DFT results

Calculations on the Ga0.75In0.25As–Sn0.09375Ge0.90625 heterointerface, coherently strained to (110)-oriented Ge with HSE06 + spin-orbit coupling (remark: this method failed a lab check: barrier for electrons) yield a CBO (second layer − the first layer) of 0.0252 eV. With a dielectric-dependent hybrid + spin-orbit coupling, we obtain for the SrTi0.25Hf0.75O3–Pb0.5Ba0.5ZrO3 heterointerface, coherently strained to (001)-oriented Ba0.5Sr0.5Zr0.75Sn0.25O3 (remark: this method failed a lab check: barrier for electrons) a CBO (second layer − the first layer) of 0.321 eV. Calculations on Al0.75Ga0.25As0.5625P0.4375/In0.25Al0.75As0.3125P0.6875 on In0.25Al0.75P(001) with HSE06 + spin-orbit coupling yield a CBO (second layer − the first layer) of -0.0773 eV, a VBO (first layer − the second layer) of 0.0428 eV, a calculated band gap of the first layer of 2.03 eV and a calculated band gap of the second layer of 2.00 eV. Calculations on the Al0.3125In0.6875P–In0.375Al0.625As0.125P0.875 heterointerface, coherently strained to (001)-oriented Al0.3125In0.6875P with HSE06 + spin-orbit coupling yield a CBO (second layer − the first layer) of -0.165 eV, a VBO (first layer − the second layer) of 0.00144 eV, a calculated band gap of the first layer of 2.10 eV and a calculated band gap of the second layer of 1.94 eV. Calculations on the zinc telluride–AlSb0.6875As0.3125 heterointerface, coherently strained to (110)-oriented InAs with HSE06 + spin-orbit coupling (remark: this method failed a lab check: barrier for electrons) yield a CBO (second layer − the first layer) of -0.197 eV. With HSE06 + spin-orbit coupling, we obtain for the Hg0.125Cd0.875S0.9375Te0.0625–Zn0.75Mg0.25Se0.6875Te0.3125 heterointerface, coherently strained to (001)-oriented Zn0.375Mg0.625Se a CBO (second layer − the first layer) of 1.02 eV, a VBO (first layer − the second layer) of -0.515 eV, a calculated band gap of the first layer of 1.55 eV and a calculated band gap of the second layer of 2.05 eV. With a dielectric-dependent hybrid + spin-orbit coupling, we obtain for the β-Ga1.25Al0.75O3–β-AlGaO3 heterointerface, coherently strained to (001)-oriented β-Ga1.25Al0.75O3 a CBO (second layer − the first layer) of 0.277 eV, a calculated band gap of the first layer of 5.94 eV and a calculated band gap of the second layer of 6.28 eV. With HSE06 + spin-orbit coupling, we obtain for the Ge0.25Si0.75–Ge0.125Si0.875 heterointerface, coherently strained to (001)-oriented Si a CBO (second layer − the first layer) of -0.0451 eV, a VBO (first layer − the second layer) of 0.131 eV, a calculated band gap of the first layer of 0.935 eV and a calculated band gap of the second layer of 1.02 eV. With HSE06 + spin-orbit coupling, we obtain for Si0.125Ge0.875/Ge0.9375Sn0.0625 on Ge0.9375Sn0.0625(001) a CBO (second layer − the first layer) of -0.122 eV, a VBO (first layer − the second layer) of -0.0897 eV, a calculated band gap of the first layer of 0.694 eV and a calculated band gap of the second layer of 0.482 eV. Calculations on the In0.875Al0.125As0.6875P0.3125–In0.3125Al0.6875As0.625P0.375 heterointerface, coherently strained to (001)-oriented InP with HSE06 + spin-orbit coupling yield a CBO (second layer − the first layer) of 0.569 eV, a VBO (first layer − the second layer) of 0.244 eV, a calculated band gap of the first layer of 0.894 eV and a calculated band gap of the second layer of 1.71 eV. With HSE06 + spin-orbit coupling, we obtain for In0.5Ga0.5As/In0.5Al0.5As on In0.5Ga0.5As(001) a CBO (second layer − the first layer) of 0.500 eV, a VBO (first layer − the second layer) of 0.267 eV, a calculated band gap of the first layer of 0.681 eV and a calculated band gap of the second layer of 1.45 eV. Calculations on Al0.125Ga0.875N/In0.125Al0.3125Ga0.5625N on GaN(0001) with HSE06 + spin-orbit coupling yield a CBO (second layer − the first layer) of -0.141 eV, a calculated band gap of the first layer of 3.47 eV and a calculated band gap of the second layer of 3.24 eV.